First-principles data

| compound | symmetry | theory | result |
|---|---|---|---|
| NiCuSb2 | P-3m1 | r2SCAN meta-GGA | unscreened Drude ħω_p 6.22 eV; smallest principal Drude plasma energy ħω_p 5.18 eV; lowest plasmon frequency 16.44 eV; plasmonic quality factor −ε_1/ε_2 at 633 nm 0.78; percentage of solar radiation absorbed by an opaque slab 31 %; daylight transmittance of a 10 nm film 24 % |
| ScSe | P6_3/mmc | r2SCAN meta-GGA | unscreened Drude ħω_p 1.84 eV; smallest principal Drude plasma energy ħω_p 1.64 eV; lowest plasmon frequency 1.82 eV; interband transition threshold 0.32 eV; optical transparency window width ΔE above the plasmon 0.00 eV; percentage of solar radiation absorbed by an opaque slab 57 % |